## Mo$_{2}$W$_{3}$Ge$_{2}$Si$_{8}$(110) (C2/m, monoclinic), t$_{film}$ = 7.8 Å
OFR2 results
remark: doubtful: it includes the strain energy of another functional's geometry
surface formation energy: 2.4 J/m²

## CdCaBaAs$_{2}$(010) (Cmc2$_{1}$, orthorhombic), t$_{film}$ = 8.8 Å
PET-OMat-S (machine-learned potential) results
surface formation energy: 0.5 J/m²

## HC$_{2}$N$_{3}$(110) (Cmc2$_{1}$, orthorhombic), t$_{film}$ = 3.9 Å
optB86b-vdW results
remark: doubtful: it includes the strain energy of another functional's geometry
surface formation energy: 0.6 J/m²

## Sn$_{2}$PbTe$_{3}$(010) (Immm, orthorhombic), t$_{film}$ = 6.3 Å
PET-OMat-S (machine-learned potential) results
surface formation energy: 0.1 J/m²